1. CoGaB2O6 (R-3), neutral oxygen-site vacancy (VO), 40-atom supercell: DFT-HSE06 calculated highest occupied to lowest unoccupied eigenvalue gap 0.895 eV, net spin magnetisation per cell 14 Bohr magnetons, max. atomic spin moment m_s 3.227 Bohr magnetons
2. zinc-blende ZnPo: DFT-r2SCAN calculated highest occupied to lowest unoccupied eigenvalue gap 0.139 eV
3. Sr4GeSeI2 (P2/m), neutral I vacancy (site 2 of 2), 32-atom cell: DFT-PBEsol calculated highest occupied to lowest unoccupied eigenvalue gap 0.000 eV
4. monoclinic As2Te3, sodium-for-arsenic substitution (NaAs) (3-fold site), substitution level 1/12: DFT (LDA) calculated highest occupied to lowest unoccupied eigenvalue gap 0.000 eV
5. Nb4AsP3 (Pm), neutral niobium-site vacancy (VNb) (site 6 of 8), 32-atom supercell: DFT-HSE06 calculated highest occupied to lowest unoccupied eigenvalue gap 0.000 eV
6. Ge7Si (P21/m): SOGGA calculated highest occupied to lowest unoccupied eigenvalue gap 0.000 eV
7. Y3Ag4InS8 (C2/m), Hg substituting for Ag (site 1 of 3), 1 in 8: r²SCAN0 calculated highest occupied to lowest unoccupied eigenvalue gap 0.000 eV
8. InSn11Ge12Si8 (Cm): DFT-HSE06 calculated highest occupied to lowest unoccupied eigenvalue gap 0.000 eV
9. In4PAs2Sb (P-42m), neutral arsenic on the phosphorus site (AsP), 32-atom supercell: DFT-r2SCAN calculated highest occupied to lowest unoccupied eigenvalue gap 0.000 eV
10. Ca3Ag3As2Sb (P31m): DFT-HSE06 (remark: doubtful) calculated highest occupied to lowest unoccupied eigenvalue gap 0.096 eV
11. M-GdTaO4, ruthenium-for-tantalum substitution (RuTa), substitution level 1/4: DFT-HSE06 calculated highest occupied to lowest unoccupied eigenvalue gap 2.377 eV, net spin magnetisation per cell 31 Bohr magnetons, max. atomic spin moment m_s 6.951 Bohr magnetons
12. wurtzite InN, arsenic-for-indium substitution (AsIn), substitution level 1/24: DFT (LDA) calculated highest occupied to lowest unoccupied eigenvalue gap 0.000 eV
13. In6Ga2P3As5 (P1), neutral indium-site vacancy (VIn) (site 5 of 6), 32-atom supercell: optB88-vdW calculated highest occupied to lowest unoccupied eigenvalue gap 0.000 eV
14. In8P3As5 (R3m): MS-PBEl calculated highest occupied to lowest unoccupied eigenvalue gap 0.119 eV
15. CuNb2O6 (P-1), gold-for-copper substitution (AuCu), substitution level 1/4: DFT-HSE06 (remark: not the ground state) calculated highest occupied to lowest unoccupied eigenvalue gap 2.001 eV, net spin magnetisation per cell 2 Bohr magnetons, max. atomic spin moment m_s 0.774 Bohr magnetons
16. GeSi3 (Cmcm), C substituting for Ge, under +2.4% of biaxial strain in the (010) plane, 1 in 8: vdW-DF-cx calculated highest occupied to lowest unoccupied eigenvalue gap 0.000 eV
17. K2LiSb (Cmcm), cobalt-for-lithium substitution (CoLi), substitution level 1/8: DFT (LDA) calculated highest occupied to lowest unoccupied eigenvalue gap 0.129 eV
18. Mg2C3 (Pnnm), Ni substituting for Mg, 12.5% Ni: evGW@r²SCAN calculated highest occupied to lowest unoccupied eigenvalue gap 2.110 eV
19. CoOsF6 (R-3), Cr substituting for Co, 1 in 4: r²SCANh calculated highest occupied to lowest unoccupied eigenvalue gap 0.000 eV, net spin magnetisation per cell 19 Bohr magnetons, max. atomic spin moment m_s 2.866 Bohr magnetons
20. Ca2CrPO7 (Cm): DFT-HSE06 calculated highest occupied to lowest unoccupied eigenvalue gap 2.328 eV, max. atomic spin moment m_s 0.955 Bohr magnetons
21. Cd2Hg3Se2Te3 (Cm), neutral tellurium-site vacancy (VTe) (next to 4 Cd), 30-atom supercell: DFT-PBEsol calculated highest occupied to lowest unoccupied eigenvalue gap 0.000 eV
22. InGaN2 (Cc), neutral indium-site vacancy (VIn) (site 1 of 2), 32-atom supercell: DFT-PBEsol calculated highest occupied to lowest unoccupied eigenvalue gap 0.000 eV
23. MgScCrS4 (Imma), neutral Cr-on-Mg antisite, 28-atom cell: optB88-vdW calculated highest occupied to lowest unoccupied eigenvalue gap 0.000 eV
24. WMoS3Se (P-3m1), phosphorus-for-sulfur substitution (PS) (site 2 of 3), substitution level 1/18: rVV10 calculated highest occupied to lowest unoccupied eigenvalue gap 0.000 eV
25. Y4Sb3Bi (Pm-3m), arsenic-for-bismuth substitution (AsBi), substitution level 1/4: rev-vdW-DF2 calculated highest occupied to lowest unoccupied eigenvalue gap 0.000 eV
26. KGaSb4 (Pnma), neutral potassium-site vacancy (VK), 48-atom supercell: WC calculated highest occupied to lowest unoccupied eigenvalue gap 0.000 eV
27. BaPbHgO2Br2 (Cm), neutral bromine on the lead site (BrPb), 28-atom supercell: AM05 calculated highest occupied to lowest unoccupied eigenvalue gap 0.545 eV
28. CuCd2GaS4 (Cm), neutral Cu-on-Ga antisite, 32-atom cell: DFT-r2SCAN calculated highest occupied to lowest unoccupied eigenvalue gap 0.000 eV
29. SnGe5Si2 (I-4): GFN1-xTB (tight binding) calculated highest occupied to lowest unoccupied eigenvalue gap 0.083 eV
30. TaNb5As2P4 (P1), neutral arsenic on the niobium site (AsNb) (site 3 of 5), 48-atom supercell: HISS calculated highest occupied to lowest unoccupied eigenvalue gap 0.000 eV
31. In6GaAs2Sb5 (Cm): HISS calculated highest occupied to lowest unoccupied eigenvalue gap 0.000 eV
32. NaLi2LaBi2 (C2/m), neutral lithium-site vacancy (VLi), 24-atom supercell: PBEsol+D3 calculated highest occupied to lowest unoccupied eigenvalue gap 0.000 eV